First-principles data

At the HSE06 hybrid DFT level, a neutral Al-on-Y antisite in Y3AlO [Pm-3m] (40-atom cell) shows a density of states within about 0.4 eV of the Fermi level of 0.492 states/eV per atom.

At the DFT (PBEsol) level, Ag_Sb in famatinite-type Cu3SbSe4 (1/4 substitution) shows a density of states within about 0.4 eV of the Fermi level of 0.472 states/eV per atom.

According to HSE06+D3(BJ), S_Se (site 1 of 4) in triclinic ordered PtSe1.6Te0.4 [P-1] (1/16 substitution) has a density of states within about 0.4 eV of the Fermi level of 0.212 states/eV per atom.

At the HISS level, tetragonal NbTa4Ge3 [I4/mcm] shows a density of states within about 0.4 eV of the Fermi level of 0.374 states/eV per atom.

At the DFT (PBEsol) level, Cs_Ra in monoclinic RaAs3 [C2/m] (1/8 substitution) shows a density of states within about 0.4 eV of the Fermi level of 0.138 states/eV per atom.

According to PBEsol+D3(BJ), Ga3AlN2As2 [P3m1] has a density of states within about 0.4 eV of the Fermi level of 0.128 states/eV per atom.

According to r2SCAN meta-GGA, triclinic V2Ta2C3 [P-1] has a density of states within about 0.4 eV of the Fermi level of 0.473 states/eV per atom.

At the r2SCAN+D3(BJ) level, a neutral Nb vacancy (site 1 of 3) in TaNb3VN5 [P3m1] (40-atom cell) shows a density of states within about 0.4 eV of the Fermi level of 0.215 states/eV per atom.

At the DFT (PBEsol) level, tetragonal PtCoMn6 [P4/mmm] (remark: doubtful) shows a density of states within about 0.4 eV of the Fermi level of 0.871 states/eV per atom, a spin polarisation near the Fermi level of -6.31 % and a largest spin moment on one atom of 2.588 μB.

At the DFT-LDA level, Va_Sb^{0} in tetragonal USbTe [P4/nmm] (calculated in a cell of 24 atoms) shows a density of states within about 0.4 eV of the Fermi level of 2.434 states/eV per atom, a spin polarisation near the Fermi level of 83.23 % and a largest spin moment on one atom of 2.346 μB.

At the r2SCAN meta-GGA level, cubic PbAgCs2Cl6 [Fm-3m] shows a density of states within about 0.4 eV of the Fermi level of 0.147 states/eV per atom, a shear modulus (Hill average) of 11.82 GPa, a Young's modulus (Hill average) of 31.42 GPa, an elastic constant C11 of 49.47 GPa, an elastic constant C12 of 21.28 GPa and an elastic constant C44 of 10.50 GPa.

According to DFT-LDA, Sb_Cd (site 3 of 4) in tetragonal ordered Cd0.875Zn0.125O [P4/mmm] (1/14 substitution) has a density of states within about 0.4 eV of the Fermi level of 0.059 states/eV per atom.

According to HISS, YGa3Al2 [P-3m1] has a density of states within about 0.4 eV of the Fermi level of 0.184 states/eV per atom.

At the r2SCAN meta-GGA level, Ga_B in orthorhombic NiFeB [Pnma] (dopant: Ga, 25%) shows a density of states within about 0.4 eV of the Fermi level of 0.476 states/eV per atom, a spin polarisation near the Fermi level of -53.68 %, a net spin moment of the cell of 10.82 μB and a largest spin moment on one atom of 2.752 μB.

At the HISS level, Va_W^{0} in rhombohedral Ru3WGe4 [R3] (calculated in a cell of 32 atoms) shows a density of states within about 0.4 eV of the Fermi level of 0.370 states/eV per atom.

At the DFT (PBEsol) level, orthorhombic In2Sc3Lu3O [Fmm2] shows a density of states within about 0.4 eV of the Fermi level of 0.926 states/eV per atom and an energy of mixing from Sc6In2O and Lu6In2O in the Fm-3m structure of 10.52 meV/atom.